Calculated properties

Within r2SCAN meta-GGA, Pt3BBi [C2/m] is found to have a Pt 5d projected DOS at the Fermi level (states/eV per Pt atom) of 0.35, a B 2p projected DOS at the Fermi level (states/eV per B atom) of 0.21, a Bi 6s projected DOS at the Fermi level (states/eV per Bi atom) of 0.047 and a Bi 6p projected DOS at the Fermi level (states/eV per Bi atom) of 0.52.

Within r2SCAN meta-GGA, Pd4Pt2Ag [R-3m] is found to have a Pd 4d projected DOS at the Fermi level (states/eV per Pd atom) of 1.41, a Pt 5d projected DOS at the Fermi level (states/eV per Pt atom) of 1.48 and an Ag 4d projected DOS at the Fermi level (states/eV per Ag atom) of 0.078.

orthorhombic FeZn₅ [Cmmm, no. 65] was studied in r2SCAN meta-GGA, where its Fe 3d projected DOS at the Fermi level (states/eV per Fe atom) equals 0.73 and its Zn 3d projected DOS at the Fermi level (states/eV per Zn atom) equals 0.006.

orthorhombic TiNb₆Mo₅ [Cmmm, no. 65] was studied in r2SCAN meta-GGA, where its Ti 3d projected DOS at the Fermi level (states/eV per Ti atom) equals 1.79, its Nb 4d projected DOS at the Fermi level (states/eV per Nb atom) equals 0.71 and its Mo 4d projected DOS at the Fermi level (states/eV per Mo atom) equals 0.66.

Within r2SCAN meta-GGA, orthorhombic SrZnAl₃ [Cmcm, no. 63] is found to have a Sr 4d projected DOS at the Fermi level (states/eV per Sr atom) of 0.34, a Zn 3d projected DOS at the Fermi level (states/eV per Zn atom) of 0.010 and an Al 3p projected DOS at the Fermi level (states/eV per Al atom) of 0.23.

cubic La₇Al [Fm3̄m, no. 225] was studied in r2SCAN meta-GGA, where its La 5d projected DOS at the Fermi level (states/eV per La atom) equals 0.90, its La 4f projected DOS at the Fermi level (states/eV per La atom) equals 0.12 and its Al 3p projected DOS at the Fermi level (states/eV per Al atom) equals 0.73.

tetragonal Fe₂NbAl [P4/mmm, no. 123] was studied in r2SCAN meta-GGA, where its Fe 3d projected DOS at the Fermi level (states/eV per Fe atom) equals 0.42, its Nb 4d projected DOS at the Fermi level (states/eV per Nb atom) equals 0.36 and its Al 3p projected DOS at the Fermi level (states/eV per Al atom) equals 0.078.

hexagonal SnNbSe₂ [P6₃/mmc, no. 194] was studied in r2SCAN meta-GGA, where its Sn 5s projected DOS at the Fermi level (states/eV per Sn atom) equals 0.084, its Sn 5p projected DOS at the Fermi level (states/eV per Sn atom) equals 0.24, its Nb 4d projected DOS at the Fermi level (states/eV per Nb atom) equals 0.64 and its Se 4p projected DOS at the Fermi level (states/eV per Se atom) equals 0.087.

Y2ZnSe [Cmcm] was studied in r2SCAN meta-GGA, where its Y 4d projected DOS at the Fermi level (states/eV per Y atom) equals 1.00, its Zn 3d projected DOS at the Fermi level (states/eV per Zn atom) equals 0.021 and its Se 4p projected DOS at the Fermi level (states/eV per Se atom) equals 0.066.

orthorhombic Zr₃Ag [Imm2, no. 44] was studied in r2SCAN meta-GGA, where its Zr 4d projected DOS at the Fermi level (states/eV per Zr atom) equals 1.18 and its Ag 4d projected DOS at the Fermi level (states/eV per Ag atom) equals 0.092.

Within r2SCAN+rVV10, monoclinic La₄SnAsTe₂ [P2/m, no. 10] is found to have a La 5d projected DOS at the Fermi level (states/eV per La atom) of 0.45, a La 4f projected DOS at the Fermi level (states/eV per La atom) of 0.067, a Sn 5s projected DOS at the Fermi level (states/eV per Sn atom) of 0.001, a Sn 5p projected DOS at the Fermi level (states/eV per Sn atom) of 0.14, an As 4s projected DOS at the Fermi level (states/eV per As atom) of 0.001 and an As 4p projected DOS at the Fermi level (states/eV per As atom) of 0.048.

Y3MgN [Pm-3m] was studied in r2SCAN meta-GGA, where its Y 4d projected DOS at the Fermi level (states/eV per Y atom) equals 1.02 and its N 2p projected DOS at the Fermi level (states/eV per N atom) equals 0.021.